First-principles data

At the HSE06-D3(BJ)//r²SCAN+rVV10 level, the reaction O-H* + CoCp(CO)2 → O-Co(CO)2* + CpH (first ligand exchange) on hydroxylated α-Al2O3(0001), with 15.3 bridging OH per nm² (1.37 nm² cell) (remark: not checked against measurements; includes a rearrangement after desorption; other bonds change too) shows a ΔE_des of the gaseous product of -1.26 eV.
At the rev-vdW-DF2//r²SCAN+rVV10 level, the etch step (*O)3SiF + HF(g) + NH3(g) → (*O)2SiF2 + *OH + NH3(g) (HF breaking the Si-O back bond, with NH3 as the proton's relay) on α-cristobalite SiO2(101) with 4.9 single silanols per nm² (1.63 nm² cell) (remark: not checked against measurements; a better way to the gas may need less) shows an energy change on desorption of the gaseous product of 0.61 eV.
According to HSE06-D3(BJ)//r²SCAN+rVV10, the reaction Si-H* + AlH3(NMe3) → Si-AlH2(NMe3)* + H2 (ligand exchange on a hydrogen-ended surface) on dimerized silicon (100)-(2×1) with one Si–H bond per dimer atom (lateral cell size 1.18 nm²) (remark: not checked against measurements; includes a rearrangement after desorption) has an energy required to desorb the gaseous product of -0.06 eV.
At the rev-vdW-DF2//r²SCAN+rVV10 level, the etch step (*N)2(*NH)Si(OH) + H2O(g) + H2O(g) → (*N)(*NH)Si(OH)2 + *NH + H2O(g) (H2O breaking the Si-N back bond (to *N), with a second H2O as the proton's relay) on β-Si3N4(0001) with 6.0 OH and 6.0 NH per nm² (1.50 nm² cell) (remark: not checked against measurements; a better way to the gas may need less; the surface is metastable, as it has a lower form) shows an E_des of the gaseous product of 0.43 eV.